First-principles data

monoclinic Li4 O6 Pd1 Pu1 (C2) | r2SCAN+U | calculated least direct gap: 1.06 eV | calculated band gap with spin-orbit coupling: 0.89 eV
monoclinic Ge1 La1 O5 Sc1 (C2/c) | r²SCAN | mean Bader charge (La): 2.22 e | mean Bader charge (Sc): 2.13 e | mean Bader charge (Ge): 2.43 e | mean Bader charge (O): -1.35 e
HfMnPt2 (P4/mmm) | r²SCAN | resistivity times mean free path along worst axis: 33.3 ×10⁻¹⁶ Ω m²
trigonal Ba1 F6 Sc1 Tl1 (P312) | r²SCAN | formation energy: -3.66 eV per atom